Simulation summary

Formula; Space group; Case; Theory; Remark; ¹³⁹La Fermi contact hyperfine coupling [MHz]; ¹³⁹La dipolar hyperfine term A_dip (A∥ = A_iso + 2A_dip) [MHz]
hexagonal La2O3; P-3m1; Al on La's site, charge -1, spin 1/2, about Cs symmetry, nucleus: La with 7 O at 2.41 to 2.94 Å, with the most spin, mean of 2 alike; DD-PBE0 on HSE06 geometries; "hardly checked against measurements for such a metal; the cell is far too small for this state; the orbital term is left out, and may be large; the isotropic part lacks core polarization"; 19.3; 9.08